Computed values

Pt1 Rb2 Te2 (No. 71) was studied in HSE, where its calculated minimum direct band gap equals 2.30 eV.
Within r²SCAN+U, RbAgNi2F6 (Fm-3m) is found to have a density of 5.44 g/cm3 and an energy above the lowest-energy combination of other phases of 17 meV per atom.